α-cristobalite SiO2(101) with 2.4 OSiMe3 and 2.4 OH per nm², Br atom (bonded to Ti; one of 4 alike) of intact adsorbed TiBr4, coverage 0.61 per nm² by r2SCAN on r2SCAN+rVV10 geometries (remark: one of several forms of this termination) -> ground-state Bader charge of Br -0.47 e, Br Bader charge (core-hole state, incl. hole charge) 0.12 e, adsorbate Bader electron gain in the core-hole state (overstates charge transfer) 0.14, CLS_max − CLS_min for Br 3d5/2 over like atoms (initial state) 0.43 eV
tungsten mononitride (space group Pm-3m), Br_i migration, in its stable configuration Br displaces N and occupies its site, at the highest-energy transition state for 3D diffusion, Br coordinated by 5 N and 2 W by r²SCAN -> Bader charge on Br 0.04 e, bromine atomic volume V from Bader partitioning 12.8 Å3
tantalum carbide (space group Fm-3m), bromine interstitial defect, lowest-energy site, kick-out configuration: Br on C site with the C atom ejected, Br coordinated by 6 C and 6 Ta, host C off lattice sites by r²SCAN -> Bader charge on Br -0.70 e, bromine atomic volume V from Bader partitioning 16.2 Å3
Al2O3(0001) (α phase, clean surface), Br atom (bonded to Ti) of intact adsorbed TiBr4, adsorption density 0.73 nm⁻² by r2SCAN on r2SCAN+rVV10 geometries (remark: partly dissociated, with a bond stretched by over 18%) -> ground-state Bader charge of Br -0.47 e, Br Bader charge (core-hole state, incl. hole charge) 0.08 e, adsorbate Bader electron gain in the core-hole state (overstates charge transfer) 0.27